DFT results

hybrid DFT (HSE06) run on Y2O2(CO3) (Cmcm) finished: high-frequency dielectric constant = 3.32, refraction index = 1.82, optical anisotropy Δn = 0.106, optical reflectivity at photon energies below E_g = 0.085, electronic dipole polarizability = 10.1 Å³ per formula unit